Computed values

[MS-PBEl] Sc₅Fe in C2/m, #12 (remark: doubtful: it includes the strain energy of another functional's geometry): formation energy from the elements = -0.01 eV per atom
[BEEF-vdW] dizirconium silicide in I4/mcm, #140: D(E) averaged from about 0.4 eV below to about 0.4 eV above EF = 0.624 states/eV per atom
[LDA] Au₄Ag₇Sb in C2/m, #12 (remark: doubtful: it includes the strain energy of another functional's geometry): formation energy from the elements = 0.01 eV per atom
[PBEsol] MgCdSSe(1 0 0) surface in Pmn2₁, #31, thickness t = 8.3 Å: electron affinity (EA) = 3.90 eV
[LDA] LiNbO3-type magnesium titanate in R3c, #161, Na-on-Mg substitution, 1 out of 8: cell spin magnetic moment = 0.973 μ_B, maximum local spin moment = 0.130 μ_B
[HSE12] BaHfWN₄(1 1 0) surface in P2₁/m, #11, thickness t = 7.9 Å: ionization energy = 4.52 eV
[HISS] HfTaW₂Si₂(1 1 0) surface in Fmm2, #42, thickness t = 4.4 Å (remark: doubtful: it includes the strain energy of another functional's geometry): E_surf = 2.39 J/m^2
[r2SCAN+SOC] Zr₂InGa₂ in P4/mbm, #127, neutral antisite In on the Ga sublattice, 30-atom simulation cell, with respect to the elemental phases (remark: doubtful: it includes the strain energy of another functional's geometry): ΔEf = 1.11 eV
[r²SCAN] BaAu₂Al₃ in C2/m, #12: cell volume per atom = 22.3 Å³ per atom
[r²SCAN] scheelite calcium tungstate, Sr-on-Ca substitution, 25% Sr-doped: lattice constant a = 5.308 Å, lattice parameter c = 11.49 Å, ⟨dNN⟩ (dopant site, 8-fold coordination) = 2.542 Å, volume change per atom = 3.092 %
[LDA] SrPd₂SnAs in P4/nmm, #129, neutral As monovacancy, 30-atom supercell: D(E) averaged from about 0.4 eV below to about 0.4 eV above EF = 0.482 states/eV per atom
[r2SCAN+rVV10] PbMn₂I₆ in C2/m, #12, neutral I monovacancy (next to 1 Mn and 2 Pb), 36-atom simulation cell, with respect to the elemental phases: ΔEf = 2.75 eV
[r²SCAN] Fe₂Ir₉Ni in P4/mmm, #123, neutral Ni monovacancy, 48-atom supercell: mean outward relaxation of the nearest neighbours around the defect = -0.048 Å, greatest distance moved by any host atom = 0.074 Å
[vdW-DF-cx] InGa₂Sb₃(1 1 0) surface in Cmc2₁, #36, thickness t = 13.0 Å: ionization energy = 4.49 eV
[PBEsol] ZnAlAsSe(11-20) surface in R3m, #160, thickness t = 8.0 Å: E_surf = 0.60 J/m^2
[LDA] TiNi₂Si₂ in I4/mmm, #139, neutral antisite Ti on the Si sublattice, 25-atom simulation cell, with respect to the elemental phases (remark: doubtful: it includes the strain energy of another functional's geometry): ΔEf = 2.02 eV